Simulation summary

Formula	Case	Theory	Remark	Result
unsupported (011) nanosheet comprising 8 cationic layers of orthorhombic Pca21-ZrO2	P ∥ c, 1 × (O → NH) per face, 38 Å² cell	HSE06 on r2SCAN+rVV10 geometries	not checked against measurements; includes the effect of the field from its faces' net charge; the bare film is only metastable; it may have no barrier to the lower form; only metastable	energy change from the bare film (per O replaced by NH, taking up NH3 and giving off H2O, negative if favorable) 1.051 eV
a free-standing (110) film of 6 cation layers cut from tetragonal (P42/nmc) Hf0.5Zr0.5O2	indexed on a 3.6 × 3.6 × 5.2 Å cell, Hf and Zr in alternate planes, with 2 HCl taken up on each face per 26 Å² cell	PBEsol on r2SCAN+rVV10 geometries	not checked against measurements; the bare film is only metastable; it may have no barrier to the lower form; only metastable	energy change from the bare film (per HCl taken up, negative if favorable) -1.547 eV